{"formula": "tetragonal AcBrS", "sg": "No. 129", "xc": "r²SCAN", "electron effective mass [m_e]": 0.63}
{"formula": "rhombohedral F6InSb", "sg": "No. 148", "xc": "SCAN+rVV10", "electron effective mass [m_e]": 0.60}
{"formula": "rhombohedral CaO6Sc2Sn", "sg": "No. 146", "xc": "DFT-LDA", "electron effective mass [m_e]": 0.59}
{"formula": "orthorhombic O4Zn2Zr", "sg": "No. 55", "xc": "r²SCAN", "electron effective mass [m_e]": 0.37}
{"formula": "trigonal Bi4Sb2Se3", "sg": "No. 164", "xc": "DFT-LDA", "electron effective mass [m_e]": 0.07}
{"formula": "cubic strontium hexafluorozirconate", "sg": "No. 225", "xc": "mBEEF", "electron effective mass [m_e]": 0.70}
{"formula": "rhombohedral ordered Mg0.2Zn0.8O", "sg": "No. 166", "xc": "r²SCAN", "electron effective mass [m_e]": 0.25}
{"formula": "Li2ScBO4", "sg": "I-4", "xc": "GGA-PBEsol", "electron effective mass [m_e]": 1.16}
{"formula": "orthorhombic F6Pb2Sr", "sg": "No. 71", "xc": "GGA-PBEsol", "electron effective mass [m_e]": 0.76}
{"formula": "rhombohedral As2CdLi2Zn", "sg": "No. 160", "xc": "HSE", "electron effective mass [m_e]": 0.07}
{"formula": "rhombohedral AlCdIn3O8Zn", "sg": "No. 160", "xc": "r2SCAN+rVV10", "electron effective mass [m_e]": 0.24}
{"formula": "trigonal CsNaP2Zn2", "sg": "No. 164", "xc": "r²SCAN", "electron effective mass [m_e]": 0.44}
{"formula": "rhombohedral Al4BiPSb2", "sg": "No. 160", "xc": "r²SCAN", "remark": "doubtful: the gap is so narrow that the bands may be inverted", "electron effective mass [m_e]": 0.11}
{"formula": "monoclinic PtSSe3Zr", "sg": "No. 6", "xc": "GFN1-xTB (tight binding)", "remark": "doubtful: it relaxed to a cell whose proportions differ from the given one's by over 8%", "electron effective mass [m_e]": 0.56}
{"formula": "CdPtH6", "sg": "R-3", "xc": "GGA-PBEsol", "electron effective mass [m_e]": 0.35}
{"formula": "hexagonal FrLuS2", "sg": "No. 194", "xc": "r²SCAN", "electron effective mass [m_e]": 0.44}